| Compound | Symmetry | Case | Functional | Remark | Result |
|---|---|---|---|---|---|
| gas-phase reaction WF6 + Si(OCH3)(OSiH3)3 → W(CH3O)F5 + SiF(OSiH3)3 | - | second reactant: a molecular model of a methoxy group; surface modeled: silica | transition-state theory with Eckart tunneling on PBE0-D3(BJ)//ωB97X-D3(BJ) | not checked against measurements; part of the path wasn't followed, so the barrier may be higher | log10 of the rate constant in cm³ molecule⁻¹ s⁻¹ (100 °C, high-pressure limit) -25.6; log10 of the rate constant in cm³ molecule⁻¹ s⁻¹ (200 °C, high-pressure limit) -23.7; log10 of the rate constant in cm³ molecule⁻¹ s⁻¹ (300 °C, high-pressure limit) -22.5; log10 of the rate constant in cm³ molecule⁻¹ s⁻¹ (400 °C, high-pressure limit) -21.6 |
| low-density amorphous InGaZnO₄ (5.24 g/cm³) | - | In atom (neighbours O at 2.02, 2.06, 2.14, 2.18 and 2.31 Å; nearest metal Ga at 3.02 Å; 4.73 Å from the defect) at an O vacancy (charge +1; the missing O was bonded to 2 Ga and 1 Zn; nearest metals Ga at 1.8 Å, Zn at 2.1 Å, Ga at 2.7 Å, Zn at 3.1 Å and Zn at 3.6 Å) | LAK on r²SCAN geometries | not checked against measurements; a learned potential made the glass; the isotropic part lacks core polarization; this form is never the stable one in HSE06 | isotropic ¹¹⁵In hyperfine coupling 39.1 MHz; principal ¹¹⁵In hyperfine value (smallest in size) 36.8 MHz; principal ¹¹⁵In hyperfine value (middle in size) 37.6 MHz; principal ¹¹⁵In hyperfine value (largest in size) 42.7 MHz |
| diamond cubic Si | Fd-3m | interstitial Zr, net spin 2 μB at charge +2 and 3 μB at charge +1 | HSE06 | the spin is unsure; such energies were too low in their lab check | vertical emission energy if radiative (electron capture at charge +2) 0.80 eV; vertical photoionization energy (electron release from charge +1) 0.95 eV; vertical emission energy if radiative (hole capture at charge +1) 0.19 eV; vertical photoionization energy (hole release from charge +2) 0.34 eV |
| SiO₂(101) surface (α-cristobalite) bearing 4.9 OH/nm² as single silanols | - | reaction O-H* + Si(nPr)Cl3 → O-SiCl3* + C3H8 (first ligand exchange), 1.63 nm² cell | r²SCAN+rVV10 | - | Bader charge of the reacting O atom at the transition state -1.59 e; Bader charge of the reacting H atom at the transition state 0.50 e; Bader charge of the reacting Si atom at the transition state 3.00 e; Bader charge of the reacting C atom at the transition state -0.73 e |
| loss of one Ga atom from Ga(NH₃) to give NH₃ in the gas phase | - | - | PBE0-D3(BJ)//ωB97X-D3(BJ) | not checked against measurements | bond dissociation energy at 0 K 0.41 eV |
| polar orthorhombic (Pca21) Hf0.5Zr0.5O2 with Mg on 3.12% of the cation sites and compensating vacancies on 1.56% of the O sites | - | (111) film at 0% biaxial strain, one quasi-random Zr16Hf15MgO63 cell | r²SCAN+rVV10 | not checked against measurements | lattice constant a 5.242 Å; lattice constant b 5.046 Å; lattice constant c 5.072 Å |
| CuCl₂ bulk | C2/m | etch reaction CuCl2(s) + 2 Hhfac(g) → Cu(hfac)2(g) + 2 HCl(g) | r²SCAN+rVV10 | - | overall reaction energy per atom removed 1.31 eV |
| anatase O₂Ti | - | interstitial Si (Siᵢ) | HSE06 + a hydrogenic model with r²SCAN's band mass | a lower state may be missing; the host's gap is unsure; this method missed its lab check | transition level above valence band (+4/+3) 3.62 eV; transition level below conduction band (+4/+3) 0.07 eV; transition level above valence band (+3/+2) 3.64 eV; transition level below conduction band (+3/+2) 0.04 eV; transition level above valence band (+2/+1) 3.67 eV; transition level below conduction band (+2/+1) 0.02 eV |